Computed values

monoclinic MnZnKBr5 [C2/c, #15] | r2SCAN+U+rVV10 | electron band mass 0.40 m_e
monoclinic WCuO3F2 [P21/m, #11] | r2SCAN | electron band mass 20.00 m_e
orthorhombic Rb3Y2B3O9 [Pna21, #33] | r2SCAN | electron band mass 0.52 m_e
triclinic C14H20CoCuN4O12 [P-1, #2] | r2SCAN+rVV10 | electron band mass 5.90 m_e
monoclinic Ba2Si3O8 [P21, #4] | r2SCAN | electron band mass 0.48 m_e
La3Cu3Bi4 [I-43d] | r2SCAN+rVV10 | electron band mass 0.30 m_e
monoclinic EuFe4Cm3O12 [Pm, #6] | r2SCAN+U | electron band mass 19.00 m_e
orthorhombic Ag2BaGeS4 [I222, #23] | r2SCAN | electron band mass 0.30 m_e
C28H22N2Nd2O18 [P-1] | r2SCAN+rVV10 | electron band mass 14.00 m_e
cubic V4SiSe4S4 [F-43m, #216] | r2SCAN | electron band mass 1.20 m_e
triclinic C2H6OSe [P-1, #2] | r2SCAN+rVV10 | electron band mass 0.91 m_e
monoclinic ScLiNaF5 [C2/c, #15] | r2SCAN | electron band mass 5.80 m_e